Computed values

Mg2GeO4 (I41/amd), Mo(Ge), 1 in 4
functional: r2SCAN0
remark: doubtful
calculated largest gap near EF: 3.359 eV
measured: Mg2GeO4 (spinel, Fd-3m): optical gap = 5.1 eV (film, spectroscopic ellipsometry)

Ca2CdI6 (P-31m), V(Ca)⁰, 27-atom cell
functional: HSE06+D3(BJ)
calculated largest gap near EF: 1.956 eV
calculated energy gap between occupied and unoccupied states: 1.073 eV
cell spin magnetic moment: 2 μB
largest local spin magnetic moment μ_spin: 0.398 μB

RbSe (P31m), Bi(Se) (site 2 of 2), 1 in 18
functional: PBEsol+D3(BJ)
remark: doubtful
calculated largest gap near EF: 0.369 eV

InGa3As4 (I-42m)
functional: HSE
calculated largest gap near EF: 0.972 eV
calculated energy gap between occupied and unoccupied states: 0.972 eV
measured: In0.25Ga0.75As (alloy, F-43m): band gap = 1.18 eV (film, strained on GaAs, optical measurement)

Cu2HgSiS4 (Pmn21), Zn(Hg), 1 in 4
functional: HSE
calculated largest gap near EF: 1.852 eV
calculated energy gap between occupied and unoccupied states: 1.852 eV

CdCrF6 (R-3)
functional: r2SCANh
remark: doubtful
calculated largest gap near EF: 2.183 eV

Ba3Ti2MnO9 (P-3m1), neutral O vacancy (next to 1 Mn and 1 Ti), 30-atom cell
functional: r2SCANh
calculated largest gap near EF: 2.060 eV
calculated energy gap between occupied and unoccupied states: 2.060 eV
cell spin magnetic moment: 8 μB
largest local spin magnetic moment μ_spin: 3.680 μB

Na6CoSe4 (P63mc)
functional: CAM-B3LYP
calculated largest gap near EF: 5.192 eV
calculated energy gap between occupied and unoccupied states: 5.192 eV
largest local spin magnetic moment μ_spin: 2.557 μB